interstitial H near the interface of SiO2 with GaN of either polarity, 1.5 Å into the amorphous SiO2 from interface 1, the Ga face, (0001), of GaN against SiO2, bonded to 1 O at charge +1, bonded to 1 Ga at charge -1 | HISS (remark: one site in one model; the same calculation in HSE06 missed its lab check) | thermodynamic charge transition level ε(+1/-1) referenced to the GaN valence band maximum: 2.98 eV
F-decorated V_N near the interface between Al2O3 and GaN(0001), d = 0.9 Å into GaN, interface 2: N-polar GaN(000-1)/Al2O3 | TASK (remark: one site in one model; the same calculation in HSE06 missed its lab check) | thermodynamic charge transition level ε(+2/0) referenced to the GaN valence band maximum: 2.44 eV